DFT results

As at the Σ19 (116)[1-10] symmetric tilt grain boundary in bcc Mo, 0.61 nm² per solute atom by DFT (r2SCAN) (remark: not checked against measurements) => free-surface segregation energy, ΔE_seg^FS, relative to substitutional solute in bulk Mo, for the lowest-energy site on either fracture surface (negative = segregation favored) -3.42 eV